Simulation summary

## Al3B2As5 (#44), +3% biaxial strain parallel to (100), zero out-of-plane strain
PBE0 results
theoretical E_g (direct): 2.211 eV